DFT results

crystal  space group  functional  result
AlRh4Mg2Ge  P4/mmm  DFT-r2SCAN  bare intraband plasma frequency ħω_p 4.68 eV; minimum unscreened plasma energy over polarizations 4.47 eV; lowest plasmon frequency 18.87 eV; solar absorptance at zero transmittance 45 %; VLT (10 nm film) 26 %; spectral width of the hyperbolic regime 0.00 eV
Pt2SbAs  P3m1  DFT-r2SCAN  bare intraband plasma frequency ħω_p 6.41 eV; minimum unscreened plasma energy over polarizations 5.11 eV; lowest plasmon frequency 14.63 eV; plasmonic quality factor −ε1/ε2 at 633 nm 0.14; solar absorptance at zero transmittance 33 %; VLT (10 nm film) 20 %
Hf4S  P2/c  DFT-r2SCAN  bare intraband plasma frequency ħω_p 2.62 eV; minimum unscreened plasma energy over polarizations 2.38 eV; lowest plasmon frequency 17.04 eV; solar absorptance at zero transmittance 47 %; VLT (10 nm film) 20 %; spectral width of the hyperbolic regime 0.00 eV
ZnAu4Ba2Si3  P-4m2  DFT-r2SCAN  bare intraband plasma frequency ħω_p 4.54 eV; minimum unscreened plasma energy over polarizations 3.99 eV; lowest plasmon frequency 12.04 eV; plasmonic quality factor −ε1/ε2 at 633 nm 0.05; solar absorptance at zero transmittance 41 %; VLT (10 nm film) 26 %